Simulation summary

K₂Cr₂O₇ [No. 15] by hybrid DFT (HSE06) -> electronic permittivity 2.76, refractive index 1.66, birefringence 0.094, reflectance below the gap 0.062, electronic polarisability 15.6 Å³ per formula unit; vs measured: K2Cr2O7 (P-1): refractive index = 1.738 (single index listed)
CaAs [P-62m] by hybrid DFT (HSE06) -> electronic permittivity 8.33, refractive index 2.89, birefringence 1.050, reflectance below the gap 0.236, electronic polarisability 8.82 Å³ per formula unit
Be2(BO3)F [R-3c] by DFT (r2SCAN) -> electronic permittivity 2.21, ionic permittivity 1.89, refractive index 1.49, birefringence 0.112, reflectance below the gap 0.038, electronic polarisability 4.88 Å³ per formula unit
SrYCuTe₃ [No. 63] by hybrid DFT (HSE06) -> electronic permittivity 7.75, refractive index 2.78, birefringence 0.141, reflectance below the gap 0.222, electronic polarisability 29.1 Å³ per formula unit
CrF4 [C2/c] by r²SCAN+U+rVV10 and HSE06 -> electronic permittivity 2.69, ionic permittivity 2.69, refractive index 1.64, birefringence 0.045, reflectance below the gap 0.059, electronic polarisability 5.03 Å³ per formula unit
lithium formate monohydrate (CH₃LiO₃) by hybrid DFT (HSE06) -> electronic permittivity 2.13, refractive index 1.46, birefringence 0.155, reflectance below the gap 0.035, electronic polarisability 4.80 Å³ per formula unit
Ba₂LaFeO₆ [No. 225] by hybrid DFT (HSE06) -> electronic permittivity 5.99, refractive index 2.45, birefringence 0.000, reflectance below the gap 0.176, electronic polarisability 22.1 Å³ per formula unit
TlNdSe₂ [No. 166] by hybrid DFT (HSE06) -> electronic permittivity 7.24, refractive index 2.69, birefringence 0.064, reflectance below the gap 0.210, electronic polarisability 19.6 Å³ per formula unit